When the reaction N-H* + SiMe2(NMe2)2 → N-SiMe(NMe2)2* + CH4 (first ligand exchange) on β-Si3N4(0001), surface coverage 6.0 NH2 nm⁻² and 6.0 NH nm⁻² (1.50 nm² surface cell) is calculated with r2SCAN+rVV10, the product-state bond length of the newly formed Si–N bond is 1.72 Å.